Relaxed structures from a DFT study of these cases:
- the reaction Ti* + Hacnac(g) → Ti(acnac)* + H* (on O) (acnac = 4-iminopent-2-en-2-olate) at a top Ti atom (originally bonded to 5 O) on bare anatase TiO2(101)
- a top Ti atom (originally bonded to 5 O) carrying 1 acnac (the surface has 1 H on its O atoms; acnac = 4-iminopent-2-en-2-olate) on bare anatase TiO2(101)

They can include metastable forms and reference structures, such as a clean host or a free molecule. Learned potentials proposed many of the starting structures, and made any amorphous part.

A slab (C5H9NO129Ti64), relaxed in r2SCAN+rVV10 with the first 48 atoms held:
208
Lattice="12.7285 0 0 -3.7716 12.1569 0 0 0 32.5" pbc="T T F"
O 11.499 0.903 6
O 6.255 2.423 6
O 1.01 3.942 6
O 8.494 5.462 6
O 3.249 6.982 6
O -1.995 8.501 6
O 5.488 10.021 6
O 0.244 11.54 6
O 8.688 0.63 6.66
O 3.443 2.15 6.66
O 10.927 3.67 6.66
O 5.682 5.189 6.66
O 0.438 6.709 6.66
O 7.922 8.229 6.66
O 2.677 9.748 6.66
O -2.568 11.268 6.66
Ti 2.732 0.33 6.878
Ti 10.216 1.849 6.878
Ti 4.971 3.369 6.878
Ti -0.273 4.889 6.878
Ti 7.211 6.408 6.878
Ti 1.966 7.928 6.878
Ti 9.45 9.448 6.878
Ti 4.205 10.967 6.878
Ti 12.449 0.203 7.408
O 1.151 1.494 7.402
Ti 7.205 1.722 7.408
O 8.635 3.014 7.402
Ti 1.96 3.242 7.408
O 3.39 4.533 7.402
Ti 9.444 4.762 7.408
O -1.854 6.053 7.402
Ti 4.199 6.281 7.408
O 5.63 7.573 7.402
Ti -1.045 7.801 7.408
O 0.385 9.092 7.402
Ti 6.439 9.32 7.408
O 7.869 10.612 7.402
Ti 1.194 10.84 7.408
O 2.624 12.132 7.402
O 10.98 1.286 8.378
O 5.735 2.806 8.378
O 0.491 4.326 8.378
O 7.974 5.845 8.378
O 2.73 7.365 8.378
O -2.515 8.884 8.378
O 4.969 10.404 8.378
O -0.276 11.924 8.378
O 2.301 2.991 9.444
O 4.537 6.03 9.446
O 6.777 9.074 9.45
O -3.71 12.112 9.446
O 7.553 1.462 9.467
O 9.788 4.506 9.45
O -0.698 7.55 9.451
O 1.546 10.582 9.464
Ti 11.377 0.99 10.318
Ti 6.171 2.483 10.316
Ti 0.892 4.027 10.319
Ti 8.379 5.542 10.321
Ti 3.132 7.065 10.32
Ti -2.109 8.589 10.323
Ti 5.372 10.114 10.319
Ti 0.135 11.628 10.309
O 4.705 1.219 10.381
O -0.551 2.748 10.378
O 6.942 4.258 10.381
O 1.689 5.788 10.379
O 9.178 7.305 10.379
O 3.928 8.826 10.38
O -1.305 10.344 10.381
O 6.17 11.862 10.388
O 2.377 0.594 10.914
O 9.858 2.112 10.947
O 4.611 3.633 10.917
O -0.633 5.154 10.938
O 6.851 6.671 10.91
O 9.092 9.713 10.918
Ti 3.194 2.347 10.979
Ti 10.667 3.861 10.994
Ti 5.424 5.366 10.976
Ti 0.175 6.901 10.993
O 1.61 8.192 10.952
Ti 7.666 8.412 10.979
Ti 2.43 9.929 11.013
O 3.848 11.225 10.957
Ti -2.822 11.462 10.98
Ti 8.442 0.811 11.07
O 12.232 0.358 11.841
O 1.75 3.399 11.837
O 9.234 4.919 11.844
O 3.99 6.445 11.844
O -1.253 7.96 11.844
O 6.215 9.477 11.85
O 6.992 1.875 11.858
O 0.992 10.996 11.853
O 3.517 2.093 12.938
O 5.763 5.142 12.934
O 7.988 8.171 12.93
O -2.493 11.219 12.936
O 8.767 0.56 13.004
O 11.005 3.609 12.962
O 0.517 6.656 12.967
O 2.769 9.684 13.021
Ti 12.559 0.121 13.792
Ti 7.385 1.586 13.82
Ti 2.081 3.147 13.798
Ti 9.574 4.661 13.814
Ti 4.315 6.182 13.793
Ti -0.913 7.718 13.818
Ti 6.552 9.257 13.788
Ti 1.317 10.765 13.764
O 5.914 0.328 13.882
O 0.65 1.863 13.859
O 8.155 3.363 13.869
O 2.888 4.905 13.859
O 10.394 6.412 13.863
O 5.116 7.947 13.905
O -0.099 9.463 13.864
O 7.365 10.978 13.896
O 11.068 1.229 14.446
O 5.812 2.749 14.375
O 0.57 4.267 14.412
Ti 6.619 4.474 14.441
O 8.059 5.779 14.397
Ti 8.863 7.529 14.433
O -2.435 8.831 14.381
O -0.193 11.872 14.401
Ti 4.389 1.48 14.459
Ti -0.871 2.984 14.492
Ti 1.362 6.02 14.49
O 2.816 7.295 14.469
O 5.059 10.326 14.528
Ti -1.631 10.592 14.453
Ti 3.634 9.031 14.577
Ti 5.891 12.079 14.703
O 2.966 2.503 15.328
O 5.203 5.515 15.319
O 7.455 8.574 15.307
O -3.037 11.632 15.323
O 8.186 0.996 15.401
O 10.443 4.026 15.359
O -0.032 7.094 15.367
O 2.154 10.131 15.401
O 4.801 1.205 16.405
O -0.463 2.728 16.432
O 7.002 4.175 16.394
O 1.72 5.695 16.431
O 9.259 7.265 16.378
O -1.25 10.277 16.393
O 6.259 11.883 16.527
O 3.877 8.764 16.578
Ti 2.472 9.92 17.239
O 1.88 0.973 17.336
Ti 5.501 5.239 17.316
O 6.306 7.048 17.311
Ti 7.781 8.433 17.278
O 8.589 10.112 17.345
Ti -2.736 11.406 17.334
Ti 8.625 0.712 17.416
Ti 3.299 2.224 17.373
O 9.365 2.494 17.438
Ti 10.787 3.794 17.402
O 4.105 3.974 17.353
O -1.148 5.544 17.407
Ti 0.285 6.819 17.411
O 3.35 11.602 17.431
O 1.122 8.566 17.502
Ti 5.564 0.645 17.904
Ti 0.292 2.143 17.931
Ti 7.765 3.644 17.907
Ti 2.507 5.14 17.918
Ti 9.97 6.715 17.899
Ti -0.511 9.742 17.905
Ti 4.918 8.08 18.02
O 6.261 9.448 17.952
O 12.344 0.353 18.123
O 9.285 4.888 18.133
O 4.025 6.334 18.071
O -1.209 7.917 18.137
O 1.015 10.978 18.063
O 7.063 1.848 18.168
O 1.842 3.323 18.18
Ti 7.09 11.2 18.397
O 8.679 7.682 18.744
O 4.245 1.537 18.792
O 11.744 3.1 18.81
O 6.481 4.636 18.764
O 1.242 6.098 18.812
O -1.793 10.685 18.775
O 9.433 0.044 18.918
O 3.579 9.336 19.041
H 6.214 6.861 20.005
N 5.567 7.646 19.954
O 7.719 10.632 20.006
H 3.244 11.947 20.025
H 8.546 10.137 20.063
C 3.722 9.896 20.232
H 1.823 10.898 20.27
C 2.859 11.07 20.56
C 5.494 8.347 21.044
C 4.62 9.46 21.166
H 2.904 11.297 21.622
H 6.928 7.105 22.058
H 4.656 10.005 22.098
C 6.347 8.01 22.226
H 7.032 8.843 22.404
H 5.737 7.891 23.123
